orthorhombic In9GaSnPb (Pmm2) by PET-OMAD-S (machine-learned potential) (remark: doubtful: it relaxed to a cell whose proportions differ from the given one's by over 8%) => incompressibility 42 GPa
tetragonal Ta4NbW5 (P4/mmm) by DFT (PBEsol) => incompressibility 261 GPa
tetragonal BSi2P (I-42d) by SevenNet-l3i5 (machine-learned potential) => incompressibility 98 GPa
tetragonal MgZr4Cu (P4/mmm) by DFT (PBEsol) => incompressibility 83 GPa
triclinic B5P2AsSb2 (P1) by DFT (PBEsol) => incompressibility 135 GPa
tetragonal LaLuB4C4 (P4/m) by PET-OMat-S (machine-learned potential) => incompressibility 169 GPa
tetragonal VCo3Ni4 (I4/mmm) by MACE-MPA-0 (machine-learned potential) => incompressibility 232 GPa
tetragonal GaSn2As (I-42d) by SevenNet-l3i5 (machine-learned potential) => incompressibility 37 GPa
monoclinic SnGeSi4N8 (Pm) by GFN1-xTB (tight binding) => incompressibility 137 GPa
monoclinic PtTaNbTe6 (Cm) by rVV10 => incompressibility 34 GPa
tetragonal U4Ir4TlIn (P4/m) by PET-OMat-S (machine-learned potential) => incompressibility 139 GPa
Fe7Co2Al3 (Immm) by EAM (force field) => incompressibility 140 GPa